formula; space group; method; absorption of a small sphere in water (400 to 700 nm) [μm²/μm³]; absorption of a small sphere in water (700 to 1350 nm) [μm²/μm³]
BaYbCdSbP; No. 36; r2SCAN+rVV10; 7.0; 2.4